compound  space group  system  theory  largest lasting moment of a d shell in the paramagnet [μB]  largest instantaneous moment of a d shell [μB]
ZrTiCSe  P63mc  neutral Ti(i) center, 32-atom host supercell  PBEsol+DMFT  0.209  1.602